Q: What does DFT-LDA give for Al2B6Zr (R-3m)?
A: The formation energy from the elements is -0.31 eV atom⁻¹.

Q: What does hybrid DFT (HSE06) give for Co2FeLa (R-3m)?
A: The formation energy from the elements is -0.04 eV atom⁻¹.

Task: estimate the hybrid DFT (HSE06) result for CoPt2Ni2 (I4mm) (remark: doubtful).
Answer: formation energy from the elements -0.26 eV atom⁻¹

Q: What does DFT (PBEsol) give for AuLi2NaO (P4/mmm)?
A: The formation energy from the elements is -1.00 eV atom⁻¹.

Q: What does rSCAN give for Sc2RhZn3 (R-3m) (remark: doubtful: it includes the strain energy of another functional's geometry)?
A: The formation energy from the elements is -0.57 eV atom⁻¹.

Task: estimate the PET-OMAD-S (machine-learned potential) result for Ba2ZrTiN4 (I-4).
Answer: formation energy from the elements -1.31 eV atom⁻¹

Q: What does SOGGA give for GaInSSe2TeZn (P1) (remark: doubtful: it includes the strain energy of another functional's geometry)?
A: The formation energy from the elements is -0.49 eV atom⁻¹.

Task: estimate the DFT (PBEsol) result for AlPtTi (P63/mmc).
Answer: formation energy from the elements -0.93 eV atom⁻¹

Task: estimate the DFT (PBEsol) result for Cd5OS4 (I-4m2).
Answer: formation energy from the elements -0.69 eV atom⁻¹

Q: What does DFT-LDA give for Cl4Cu2Zn (I-42m) (remark: doubtful: it includes the strain energy of another functional's geometry)?
A: The formation energy from the elements is -0.86 eV atom⁻¹.

Task: estimate the vdW-DF3-opt2 result for MgAl2S4 (R-3m).
Answer: formation energy from the elements -1.34 eV atom⁻¹

Q: What does r²SCAN-L give for C4HfV3 (Pm-3m)?
A: The formation energy from the elements is -0.56 eV atom⁻¹.

Q: What does hybrid DFT (HSE06) give for Ag2CdSe3SiTe (Cm)?
A: The formation energy from the elements is -0.42 eV atom⁻¹.

Task: estimate the revTPSS result for Hf3Mo2Pd (P4/mmm) (remark: doubtful: it includes the strain energy of another functional's geometry).
Answer: formation energy from the elements -0.30 eV atom⁻¹

Q: What does DFT (r2SCAN) give for Cd2CuGaTe4 (I-4)?
A: The formation energy from the elements is -0.44 eV atom⁻¹.

Q: What does DFT (PBEsol) give for BrClF4K6 (C2/m)?
A: The formation energy from the elements is -2.43 eV atom⁻¹.

Task: estimate the rVV10 result for BiGaSb2S6 (R3m).
Answer: formation energy from the elements -0.43 eV atom⁻¹

Q: What does RPA@r²SCAN give for CdMgO2 (R3m)?
A: The formation energy from the elements is -2.01 eV atom⁻¹.

Q: What does DFT (PBEsol) give for CdF6SrZn (P312)?
A: The formation energy from the elements is -2.77 eV atom⁻¹.

Q: What does mBEEF give for CaSe7Y4 (Cm) (remark: doubtful: it includes the strain energy of another functional's geometry)?
A: The formation energy from the elements is -2.07 eV atom⁻¹.

Q: What does LAK give for Li2SiTe4Zn (I-42m) (remark: doubtful: it includes the strain energy of another functional's geometry)?
A: The formation energy from the elements is -0.59 eV atom⁻¹.

Task: estimate the DFT (PBEsol) result for Li2O4PtRb2 (C2/m).
Answer: formation energy from the elements -1.35 eV atom⁻¹

Q: What does hybrid DFT (HSE06) give for Hf4Ta2Nb2SiGe3 (C2)?
A: The formation energy from the elements is -0.72 eV atom⁻¹.

Q: What does DFT (r2SCAN) give for SrTi2Pt2 (I4/mmm)?
A: The formation energy from the elements is -0.85 eV atom⁻¹.

Q: What does SG4 give for LaMg (Cmcm)?
A: The formation energy from the elements is 0.08 eV atom⁻¹.
Measurements on LaMg (Pm-3m) find a formation enthalpy of -17.991 kJ/mol (298 K).

Q: What does DFT (r2SCAN) give for CdInPSe (R3m)?
A: The formation energy from the elements is -0.54 eV atom⁻¹.

Task: estimate the PET-OMAD-S (machine-learned potential) result for TiW (Fd-3m).
Answer: formation energy from the elements -0.06 eV atom⁻¹

Q: What does r²SCAN+SOC give for Au2Si2Y (I4/mmm)?
A: The formation energy from the elements is -0.63 eV atom⁻¹.

Task: estimate the DFT (r2SCAN) result for In2SeBr6 (I4/m).
Answer: formation energy from the elements -0.56 eV atom⁻¹

Task: estimate the hybrid DFT (HSE06) result for CdMgSTe (R3m).
Answer: formation energy from the elements -0.96 eV atom⁻¹

Task: estimate the hybrid DFT (HSE06) result for FeMn4Pd3 (P4/mmm).
Answer: formation energy from the elements -0.43 eV atom⁻¹

Q: What does DFT (r2SCAN) give for PbSe3Te2Zn4 (Cm)?
A: The formation energy from the elements is -0.62 eV atom⁻¹.